Simulation summary

When the neutral point defect V(C) (next to 1 Mo, 1 Nb and 4 Ti) in Ti6NbMoC4 (space group R3m, no. 160) (24-atom cell, from the pure elements) is calculated with HSE06 (remark: doubtful: it includes the strain energy of another functional's geometry), the formation enthalpy is 2.8 eV. We ran HSE06 on the neutral point defect Vac(In) (site 2 of 2) in VIn2AlO6 (space group R3, no. 146) (40-atom cell, from the pure elements) and found that its formation enthalpy is 2.9 eV. When the neutral point defect Mn(Co) in MnFe4CoNi2 (space group P2/m, no. 10) (32-atom cell, from the pure elements) is calculated with PET-OMat-S (machine-learned potential), the formation enthalpy is 0.2 eV. We ran PET-OMat-S (machine-learned potential) on the neutral point defect V(Si) (5-fold site) in BaFeSi3 (space group I4mm, no. 107) (25-atom cell, from the pure elements) and found that its formation enthalpy is 0.3 eV. When the neutral point defect V(Ge) in Ir3Ge (space group I4/mcm, no. 140) (32-atom cell, Ir-rich) is calculated with HSE06 (remark: doubtful: it includes the strain energy of another functional's geometry), the formation enthalpy is 3.1 eV. When the neutral point defect V(Pt) (site 1 of 2) in K3Pt2O4 (space group Cmcm, no. 63) (36-atom cell, from the pure elements) is calculated with PET-OMat-S (machine-learned potential), the formation enthalpy is 1.8 eV. When a neutral Ta-on-Ti antisite in Ta2TiC3 (space group Pmmm) (48-atom cell, from the pure elements) is calculated with r2SCAN, the formation enthalpy is 0.9 eV. We ran PBEsol on the neutral point defect V(Ga) in Sc4AgZnGa2 (space group R-3m, no. 166) (32-atom cell, from the pure elements) and found that its formation enthalpy is 2.4 eV.